Simulation summary

Task: estimate the r2SCAN meta-GGA result for Hf4CuN3 [R-3m].
Answer: net spin moment 0.00 μB/atom

Task: estimate the r2SCANh result for Ta7Rh8Sr16SbO48 [I4/m].
Answer: calculated Eg^SOC 2.29 eV, calculated density 7.32 g cm⁻³ and energy above the lowest-energy combination of other phases 3 meV per atom

Task: estimate the r2SCAN meta-GGA result for MnPd2 [Pnma].
Answer: calculated density 9.96 g cm⁻³, energy above the lowest-energy combination of other phases -13 meV per atom, E_coh 4.26 eV atom⁻¹ and Fermi-level density of states 0.20 per eV per atom

Task: estimate the r2SCAN+rVV10 result for a (10-11) slab of Ir3ThSi2 [P6/mmm].
Answer: vacuum work function 4.34 eV

Q: What does r2SCAN+rVV10 give for a (010) slab of HgErRbTe3 [Cmcm] (remark: 4f levels left out)?
A: The semilocal EA is 1.81 eV and the semilocal ionisation potential IP = E_vac − EV is 3.01 eV.

Q: What does r2SCAN meta-GGA give for a (001) slab of Al4CoGd2Ge2 [I4/mmm]?
A: The surface energy σ is 0.92 J/m².

Task: estimate the r2SCAN+rVV10 result for Na4SeS [P4/mmm].
Answer: calculated density 2.33 g cm⁻³, energy above the lowest-energy combination of other phases 4 meV per atom and E_coh 2.98 eV atom⁻¹

Task: estimate the r2SCAN+rVV10 result for AlCuNi6 [P4/mmm].
Answer: maximum local moment m_max 0.62 μB, volume magnetization μ0M 0.39 T, magnitude of the spin polarization at the Fermi level 49 % and FM stabilisation energy against the most favourable competing order 43 meV per magnetic atom

Q: What does r2SCAN meta-GGA give for a carbon self-interstitial (C_i) in Pb2Tb4C [I4/mmm] (remark: 4f moments left out)?
A: The binding energy of a single interstitial C atom is -0.12 eV, the excess volume of the cell with one added C atom over the pristine cell is 10.9 Å³ and the Δμ_tot of the cell upon incorporation of a single C atom is 0.00 μB.

Q: What does r2SCAN+rVV10 give for NiCd4Zn3Sn8Sb16 [I-4]?
A: The net spin moment is 0.00 μB/atom.

Task: estimate the HSE06 hybrid DFT result for Na8Si7O18 [R-3m].
Answer: calculated smallest direct band-gap energy Eg,dir 6.70 eV

Task: estimate the the study of adsorption in HSE06 (starting from r2SCAN's structures) result for a (201) slab of HgAgS [C2/m].
Answer: energy of adsorption of CO from the Heyd–Scuseria–Ernzerhof (HSE06) functional -0.02 eV

Q: What does r2SCAN, against HSE06's band edges give for substitutional thallium (Tl_C) in diamond (carbon)?
A: The donor CTL below the CB minimum is 4.12 eV, the acceptor ionization energy is 2.15 eV and the energy separation between the deepest defect level and the nearest band edge is 2.15 eV.

Q: What does r2SCAN+rVV10 give for Zr2HfN [Cmc21]?
A: The heat of formation is -1.07 eV atom⁻¹.

Task: estimate the rev-vdW-DF2 result for BiSb2Te4 [R-3m].
Answer: average volume per atom 33.0 Å³/atom

Q: What does r2SCAN meta-GGA give for Ir6DyB4 [Pmmm]?
A: The shear modulus of elasticity is 116 GPa and the modulus of elasticity in tension is 299 GPa.

Task: estimate the HSE06 hybrid DFT result for LiSbS2 [R-3].
Answer: calculated smallest direct band-gap energy Eg,dir 2.27 eV and calculated Eg^SOC 1.81 eV

Task: estimate the r2SCAN meta-GGA result for a (001) slab of Be2Nb5Sb [I4/mcm] (remark: on the Nb side of (001), next to Nb).
Answer: H2O dissociation barrier relative to the adsorbed molecule at the r2SCAN level 0.16 eV, r²SCAN co-adsorption energy of adjacent H2O fragments -3.41 eV and r2SCAN transition-state energy for H2O dissociation -0.781 eV

Task: estimate the r2SCAN meta-GGA result for SnGd2O5 [Pnma].
Answer: heat of formation -3.01 eV atom⁻¹

Q: What does r2SCAN+rVV10 give for calcium copper oxychloride [I4/mmm]?
A: The equilibrium crystal shape (ECS) elongation is 1, the particle flatness (Wulff model) is 3.72, the Wulff area fraction of the main facet family is 64 %, the ⟨γ⟩_Wulff is 0.50 J/m², the ΔEf (5 nm particle) is -2.324 eV atom⁻¹ and the ECS sphericity is 0.70.

Task: estimate the r2SCAN+U result for MnNi3Mg3O8 [R-3m].
Answer: heat of formation -2.11 eV atom⁻¹

Q: What does r2SCAN meta-GGA give for Mo2Ti2C3 [C2/m]?
A: The net spin moment is 0.00 μB/atom.

Task: estimate the r2SCAN meta-GGA result for NbHf2B6 [P6/mmm].
Answer: calculated density 9.84 g cm⁻³, energy above the lowest-energy combination of other phases 5 meV per atom, E_coh 7.22 eV atom⁻¹ and Fermi-level density of states 0.20 per eV per atom

Task: estimate the the study of adsorption in HSE06+D4 (starting from r2SCAN+rVV10's structures) result for a (101) slab of SnHgAg2Te4 [I-4].
Answer: adsorption energy E_ads of CO calculated using HSE06 with the D4 dispersion correction -0.33 eV